{"formula": "AgTi₂", "sg": "I4/mmm, no. 139", "case": "-1% biaxial strain in the (001) plane", "xc": "GGA-PBEsol", "out-of-plane strain ε_⊥ for the (001) orientation [%]": 1.429}
{"formula": "CdZnSeTe", "sg": "Pmm2", "case": "-2% biaxial strain in the (001) plane", "xc": "PET-MAD-S 1.6 (machine-learned potential)", "remark": "without LO-TO splitting", "highest phonon wavenumber at q = 0 (without LO–TO splitting) [cm⁻¹]": 189}
{"formula": "Mg2Hg2STe3", "sg": "Pmm2", "xc": "r2SCAN meta-GGA", "E_form [eV atom⁻¹]": -0.7}
{"formula": "CoIrRuTa", "sg": "Pmmm, no. 47", "xc": "r2SCAN meta-GGA", "ρ [g cm⁻³]": 16.03, "mean distance to the closest neighbouring atom [angstrom]": 2.677, "unit-cell edge length a [angstrom]": 3.768, "lattice constant b [angstrom]": 3.803, "unit-cell edge length c [angstrom]": 3.854, "mean distance between the tantalum site and the 12 closest atoms [angstrom]": 2.693}
{"formula": "TaBiPb₂O₆", "sg": "P4/mmm, no. 123", "case": "on the lattice of Ba2BiTaO6", "xc": "r2SCAN meta-GGA", "N(E) within ~0.2 eV of E_F [states/eV per atom]": 0.165}
{"formula": "ordered Si₀.₅Ge₀.₅", "sg": "R3̄m, no. 166", "xc": "GFN1-xTB (tight binding)", "average volume per atom [Å3/atom]": 23}
{"formula": "beta-indium monoselenide", "case": "-4.5% biaxial strain in the (0001) plane", "xc": "DFT-LDA", "conduction-band effective mass [m_e]": 0.10, "experiment": "unstrained InSe (phase not stated): electron mass 0.143 m_e"}
{"formula": "Sn₄Pt", "sg": "Ccce, no. 68", "case": "+0.5% biaxial strain in the (001) plane", "xc": "PET-OMat-S (machine-learned potential)", "elastic strain energy [meV per atom]": 0.315, "⟨σ_∥⟩ (tension positive) [GPa]": 0.416}
{"formula": "In7AlP7As", "sg": "Pm", "case": "+1.5% biaxial strain in the (001) plane", "xc": "r2SCAN meta-GGA", "average volume per atom [Å3/atom]": 26}
{"formula": "ordered Mg₀.₂₅Cd₀.₇₅S₀.₅Se₀.₅", "sg": "P3m1, no. 156", "xc": "GGA-PBEsol", "computed lowest direct band-gap energy E_dir [eV]": 0.947}
{"formula": "LiInO", "sg": "P4/mmm, no. 123", "xc": "GGA-PBE", "remark": "doubtful", "N(E) within ~0.2 eV of E_F [states/eV per atom]": 0.164}
{"formula": "ordered In₂S₂.₅Se₀.₅", "sg": "C2, no. 5", "case": "+1% uniaxial strain along [100]", "xc": "DFT-LDA", "average volume per atom [Å3/atom]": 22}
{"formula": "W₂NbCN₂", "sg": "C2, no. 5", "case": "+1.5% shear strain between [100] and [010]", "xc": "PET-OMat-S (machine-learned potential)", "elastic strain energy [meV per atom]": 1.572, "shear stress [GPa]": 3.145}
{"formula": "Pb₂SrSi₂", "sg": "P3̄m1, no. 164", "xc": "PW91", "average volume per atom [Å3/atom]": 30}
{"formula": "Al₂Sn", "sg": "Pnnm, no. 58", "xc": "PET-OMAD-S (machine-learned potential)", "remark": "doubtful: it relaxed to a cell whose proportions differ from the given one's by over 8%", "average volume per atom [Å3/atom]": 23}
{"formula": "SnSSe", "sg": "P3m1, no. 156", "xc": "PBE+D3(BJ)", "average volume per atom [Å3/atom]": 24}
{"formula": "zinc-blende ZnS", "sg": "F-43m", "case": "+1.2% biaxial strain in the (001) plane", "xc": "r2SCAN meta-GGA", "harmonic mean of the directional hole effective masses [m_e]": 0.391, "experiment": "unstrained ZnS (zincblende, F-43m): hole mass 0.59 m_e (300 K)"}
{"formula": "Al₇P₃As₂Sb₂", "sg": "R3m, no. 160", "case": "-1.5% biaxial strain in the (0001) plane", "xc": "r2SCAN meta-GGA", "out-of-plane strain ε_⊥ for the (0001) orientation [%]": 0.736}
{"formula": "ZrSSe", "case": "sheet", "xc": "DFT-LDA", "computed lowest direct band-gap energy E_dir [eV]": 0.779}
{"formula": "ZnMg₂O₃", "sg": "P6̄m2, no. 187", "case": "+1% biaxial strain in the (0001) plane, other dimensions held", "xc": "HSE06@PBE", "computed lowest direct band-gap energy E_dir [eV]": 4.185}
{"formula": "Cu₂Au", "sg": "Fm3̄m, no. 225", "xc": "DFT-LDA", "N(E) within ~0.2 eV of E_F [states/eV per atom]": 0.284, "average v_F [10⁵ m/s]": 8.763}
{"formula": "MnVSr₃O₈", "sg": "R3m, no. 160", "case": "+1% biaxial strain in the (0001) plane", "xc": "GGA-PBEsol", "harmonic mean of the directional hole effective masses [m_e]": 3.457, "largest atomic spin magnetic moment [μ_B]": 1.582, "elastic strain energy [meV per atom]": 0.910, "⟨σ_∥⟩ (tension positive) [GPa]": 1.290}
{"formula": "Mg₂PI", "sg": "R3m, no. 160", "xc": "HSE06@PBE", "computed E_g [eV]": 2.0}
{"formula": "ordered Sc₀.₆Ga₀.₄N", "sg": "I4/mmm, no. 139", "xc": "GGA-PBEsol", "ρ [g cm⁻³]": 5.386, "mean distance to the closest neighbouring atom [angstrom]": 2.165, "unit-cell edge length a [angstrom]": 3.111, "unit-cell edge length c [angstrom]": 21.93, "mean distance between the gallium site and the 6 closest atoms [angstrom]": 2.192}